DFT results

When a Zn atom (bonded to 4 O at 1.90 to 2.10 Å) in InGaZnO4 (amorphous, low density, 4.75 g/cm³) (no defects, quench #6) is calculated with DFT-r2SCAN (remark: such values missed their lab check; a learned potential made the glass), the ⁶⁷Zn quadrupole coupling constant (C_Q) is 27.6 MHz and the ηQ is 0.46.